Task: estimate the HSE06 result for Au₂CdSiSe₃Te (No. 8).
Answer: volume 26.6 Å³/atom